Within r²SCAN, Cd4Te3S (R3m) is found to have a volume of 33 Å³ per atom.

Within r²SCAN+rVV10, PdSb2 (Pa-3) is found to have a density of 8.48 g/cm³, an energy above competing phases of -55 meV/atom, a cohesive energy of 3.70 eV/atom and a states at Fermi level of 0.29 per eV per atom. As measured, it has a density of 8.625 g/cm³ (pyrite, 298 K).

Within r²SCAN+rVV10, GdRbS4 (P4/nbm) is found to have a density of 4.23 g/cm³, an energy above competing phases of -1 meV/atom and a cohesive energy of 4.35 eV/atom.

Within r²SCAN0, Y2MoO6 (C2/c) is found to have an electronic permittivity of 3.92, a lowest optical vibration at Γ of 97 cm⁻¹ and a highest vibration at Γ, with the longitudinal shift of 929 cm⁻¹.

Ge4As2Te7 (R-3m) was studied in r²SCAN+D4, where its energy of formation equals 0.0 eV per atom.

Within Boltzmann equation in the hybrid HSE06, with Ru's mass set to 238, In3Ru (P4_2/mnm) (temperature: 300, mass of: Ru, mass: 238.0) is found to have a share of the lattice thermal conductivity that is tunnelling between modes at 300 K by the Boltzmann equation in HSE06, with one element's mass changed of 4.67 %, a share of the heat-carrying phonons' scattering that is by four-phonon collisions at 300 K by the Boltzmann equation in HSE06, with one element's mass changed of 4.1 %, a free path beyond which half of the heat is carried at 300 K by the Boltzmann equation in HSE06, with one element's mass changed of 54.0 nm, a lattice thermal conductivity along a at 300 K by the Boltzmann equation in HSE06, with one element's mass changed of 3.95 W/(m K), a lattice thermal conductivity along b at 300 K by the Boltzmann equation in HSE06, with one element's mass changed of 3.95 W/(m K) and a lattice thermal conductivity along c at 300 K by the Boltzmann equation in HSE06, with one element's mass changed of 3.16 W/(m K).

BeCdSi2P4 (I-4) (temperature: 300, mass of: Be, mass: 24.3) was studied in Boltzmann equation in r²SCAN, with Be's mass set to 24.3, where its share of the lattice thermal conductivity that is tunnelling between modes at 300 K by the Boltzmann equation in r2SCAN, with one element's mass changed equals 0.50 %, its share of the heat-carrying phonons' scattering that is by four-phonon collisions at 300 K by the Boltzmann equation in r2SCAN, with one element's mass changed equals 5.6 %, its free path beyond which half of the heat is carried at 300 K by the Boltzmann equation in r2SCAN, with one element's mass changed equals 287.2 nm, its lattice thermal conductivity along a at 300 K by the Boltzmann equation in r2SCAN, with one element's mass changed equals 20.07 W/(m K), its lattice thermal conductivity along b at 300 K by the Boltzmann equation in r2SCAN, with one element's mass changed equals 20.07 W/(m K) and its lattice thermal conductivity along c at 300 K by the Boltzmann equation in r2SCAN, with one element's mass changed equals 18.92 W/(m K).

ordered Mg0.5Hg0.5Te (I-42d) was studied in r²SCAN, where its density equals 5.76 g/cm³, its energy above competing phases equals 14 meV/atom and its cohesive energy equals 2.29 eV/atom.